DFT (PBEsol) run on Ti-Ta-Mn compound TiTaMn in I4mm, #107 finished: elastic constant C13 = 128.5 GPa, elastic constant C33 = 303.9 GPa, elastic constant C44 = 67.34 GPa, Voigt-Reuss-Hill Poisson ratio ν_VRH = 0.326, longitudinal sound speed in the polycrystalline material = 5.232 km/s, transverse wave speed c_T in a polycrystalline solid = 2.659 km/s
mTASK run on zirconium titanium telluride ZrTi3Te8 in R-3m, #166 finished: density of electronic states g(E) within roughly 0.4 eV on either side of the Fermi level = 0.288 states/eV per atom
PBEsol+D3(BJ) run on Lu3Te2SeH3 in R32, #155 (remark: doubtful) finished: electron effective mass = 0.21 m0
DFT (r2SCAN) run on BaCaLa2Rh in P4/mmm, neutral O interstitial, 30-atom cell finished: maximum host-atom displacement = 0.274 angstrom
optB88-vdW run on A15 IrNb3, Ta at the Nb position (Ta_Nb), 1 in 24 (remark: doubtful: it includes the strain energy of another functional's geometry) finished: substitution energy E_sub = -0.10 eV
PBEsol+DMFT run on Ag2Cr3TaS8 in R-3m, neutral Ag-on-S antisite (next to 1 Ag and 3 Cr), 28-atom cell finished: largest long-lived d-shell local moment in the paramagnetic state = 3.129 μ_B, largest instantaneous d-shell magnetic moment = 3.370 μ_B
MVS run on MgPSe3 in R-3, #148, isolated sheet, 3 layers finished: directionally averaged hole effective mass (harmonic mean) = 0.581 m0
rVV10 run on VMo2TaS8 in Pmm2, In substituting for Mo (site 2 of 2), 1 in 4 finished: density of electronic states g(E) within roughly 0.4 eV on either side of the Fermi level = 0.561 states/eV per atom
DFT (r2SCAN) run on YRhSb in F-43m, La substituting for Y, 1 in 8 finished: substitution energy E_sub = 0.25 eV
DFT (LDA) run on Ti-Mn-Ir-Zn compound TiMnIrZn in F-43m, #216, (110)-oriented surface, 4.2 Å film (remark: doubtful: it includes the strain energy of another functional's geometry) finished: surface energy = 2.17 J/m2
HSE06@PBE run on gallium aluminum arsenide Ga4AlAs5 in Cm, #8, (010)-oriented surface, 6.0 Å film finished: calculated band gap = 0.94 eV [measured: Al0.2Ga0.8As (alloy, F-43m): band gap 1.76 eV (film, low temperature, -400 mV bias, photocurrent onset)]
PET-OMat-S (machine-learned potential) run on ScNiP in Pnma, (010) surface, 7.4 Å film finished: surface energy = 1.78 J/m2
DFT (LDA) run on Hf-Mn-Ir-Rh compound HfMnIrRh in F-43m, #216, (110)-oriented surface, 6.6 Å film finished: calculated band gap = 0.00 eV
EAM (force field) run on Ti-Ta-W compound Ti4Ta4W3 in C2/m, #12, (110)-oriented surface, 8.9 Å film finished: surface energy = 2.05 J/m2
hybrid DFT (HSE06) run on zinc tungsten oxide Zn2WO4 in C2/c, #15 finished: average volume per atom = 13.6 Å^3/atom
DFT (PBEsol) run on Cu-Pd-Au-In compound Cu3Pd3Au6In4 in Fmmm, #69 (remark: doubtful: the cell and its end members may not have kept one structure) finished: ΔH_mix relative to Pd3Au3In2 (Pmmm) and Cu3Au3In2 (Pmmm) = 1.002 meV atom⁻¹